[LAK + Landauer transport] silicon at a Σ3 (112)[1-10] symmetrical tilt grain boundary in face-centered cubic iridium, occupying Ir lattice sites, 5.52 solutes per nm² (remark: the same calculation in r2SCAN missed its lab check on pure metals' clean boundaries; may not be converged): solute-induced increase in specific grain boundary resistance = 0.22 fΩ m², resistance-area product = 0.823 fΩ m², electron reflection coefficient R (mean) = 61.8 %, Landauer conductance per unit cross-sectional area = 0.7512 ×10¹⁵ S/m²